Formula	Symmetry	Method	Magnesium electric field gradient (V_zz) [×10²¹ V/m²]	Asymmetry parameter η of the Mg EFG tensor	Mg quadrupolar coupling magnitude [MHz]	Highest-frequency Mg NQR line [MHz]	Palladium electric field gradient (V_zz) [×10²¹ V/m²]	Asymmetry parameter η of the Pd EFG tensor
Mg2Pd4Cu2B (magnesium palladium copper boride)	#139	DFT (r2SCAN)	-0.74	0.00	3.57	1.07	3.82	0.78